cubic ZrRhBi [F-43m, No. 216]; DFT-r2SCAN (remark: signs depend on the cell's orientation); Pockels coefficient (r41): 1.41 pm/V
monoclinic BiTeSe [C2/m, No. 12]; r²SCAN+rVV10; rms displacement at 298 K (Bi, a): 0.140 Å; rms displacement at 298 K (Bi, b): 0.140 Å; rms displacement at 298 K (Bi, c): 0.144 Å; rms displacement at 298 K (Te, a): 0.134 Å; rms displacement at 298 K (Te, b): 0.125 Å; rms displacement at 298 K (Te, c): 0.128 Å